{"formula": "CsLiSe2", "sg": "P63/mmc, no. 194", "xc": "PBE+D4", "mean electron effective mass [m_e]": 0.53}